First-principles data

With r2SCAN on HSE06 geometries, we obtain for As on Si's site next to B on Si's site in α-quartz SiO2 [P3221] (charge -1, spin 1/2, about C1 symmetry, nucleus: O with 1 Si at 1.61 Å and 1 As at 1.76 Å, 1.76 Å from the atom with the most spin) (remark: this charge is never the stable one; in a test radical the isotropic part was over 25% off the all-electron value) an isotropic ¹⁷O hyperfine coupling a of -22.0 MHz and an axial ¹⁷O hyperfine coupling b (A∥ = a + 2b) of -4.93 MHz.
With DD-PBE0 on HSE06 geometries, we obtain for substitutional Ru on the Hf site in m-hafnia (charge +1, spin 3/2, about C1 symmetry, nucleus: O with 1 Ru at 1.87 Å and 2 Hf at 2.13 to 2.20 Å, 1.87 Å from the atom with the most spin) an isotropic ¹⁷O hyperfine coupling a of -5.64 MHz, an axial ¹⁷O hyperfine coupling b (A∥ = a + 2b) of 6.75 MHz, a quadrupole coupling eQVzz/h of ¹⁷O of -4.76 MHz and a net spin on the atom (in its Voronoi cell) of 0.213 electrons.